Calculated properties

compound & space group & method & shear modulus μ [GPa] & Young's modulus [GPa] \\
\hline
Li$_{2}$CoN & C2/m & DFT (r2SCAN) & 34 & 87 \\